| Crystal | Space group | Method | Remark | Result |
|---|---|---|---|---|
| BiSe$_2$ (bismuth diselenide) | P1 | HSE06 | - | calculated least direct gap 1.61 eV; calculated band gap with spin-orbit coupling 0.68 eV; calculated least direct gap with spin-orbit coupling 0.96 eV |
| W$_2$Cr$_4$Al$_3$C$_3$ | C2/c | r2SCAN | - | electrons per atom (filled shells, W 5d) 4.9; band centre from the Fermi level (filled shells, W 5d) -3.93 eV; electrons per atom (filled shells, Cr 3d) 5.1; band centre from the Fermi level (filled shells, Cr 3d) -2.67 eV; electrons per atom (filled shells, Al 3p) 2.2; band centre from the Fermi level (filled shells, Al 3p) -4.02 eV |
| Y$_2$Se$_2$S | Immm | r2SCAN+rVV10 | - | distance to the next valence band 0.16 eV |
| Hf$_2$CuGe$_2$ | C2/m | r2SCAN | - | elastic constant (C44) 107 GPa; elastic constant (C55) 70.5 GPa; elastic constant (C66) 88.7 GPa; elastic constant (C15) -1.2 GPa; elastic constant (C25) 2.7 GPa; elastic constant (C35) -0.3 GPa |
| BaSrPdO$_3$ | C2/m | r2SCAN shifted to the HSE06 gap | - | refractive index at 589 nm (along c) 2.11; refractive index at 589 nm (perpendicular to the bc plane) 2.37; refractive index at 589 nm (along b) 2.39 |
| K$_3$Sr$_2$AmO$_6$ | C2/m | r2SCAN | - | energy above hull 0.0 meV/atom; cohesive energy 4.57 eV/atom; density 5.02 g/cm³; formation energy with spin-orbit coupling -2.498 eV/atom |
| YPt$_9$Sb$_2$ | P4/mmm | r2SCAN | - | calculated band gap with spin-orbit coupling 0.00 eV |
| LaPd$_2$Ga$_3$ | P6/mmm | r2SCAN | metallic, and in good metals electrons carry most of the heat | electronic thermal conductivity by Wiedemann Franz at 300 K 39 W/(m K); bulk over shear modulus 2.24; longitudinal sound speed 4.61 km/s; transverse sound speed 2.44 km/s; mean sound speed 2.73 km/s; Debye temperature 308 K; minimum lattice thermal conductivity 0.76 W/(m K) |
| Pd$_2$Pt$_8$Ge | C2/m | r2SCAN | - | energy of formation -0.09 eV per atom |
| Na2ZnSi2O6 | C2/c | r2SCAN | - | quadrupole coupling size (Zn) 12.4 MHz; highest NQR line (Zn) 3.66 MHz; field gradient Vzz (Si) -2.98 ×10²¹ V/m²; field gradient's asymmetry (Si) 0.59 |
| K$_3$CmV$_2$O$_8$ | P2$_1$/m | r2SCAN | - | sizes of spin moments (with spin-orbit coupling, Cm) 6.20 μB |
| LaPd$_4$Zn$_6$ | P-6m2 | r2SCAN | - | electrons per atom (filled shells, La 5d) 2.3; band centre from the Fermi level (filled shells, La 5d) -2.28 eV; electrons per atom (filled shells, La 4f) 0.2; band centre from the Fermi level (filled shells, La 4f) -1.81 eV; electrons per atom (filled shells, Pd 4d) 9.5; band centre from the Fermi level (filled shells, Pd 4d) -3.19 eV |